[DFT-HSE06] Cu7Si2 (P-3m1), at 6 GPa: mean density of states in a window of roughly ±0.2 eV centred on EF = 0.177 states/eV per atom
[DFT (LDA)] h-N3W2, at p = 6 GPa: mean density of states in a window of roughly ±0.2 eV centred on EF = 0.414 states/eV per atom